According to r²SCAN, Sr4Cu4SOSe2F4 (I4mm) (remark: doubtful: the cell and its end members may not have kept one structure) has a mixing energy relative to Sr2Cu2SSeF2 and Sr2Cu2OSeF2 in the P4mm structure of 2.628 meV per atom.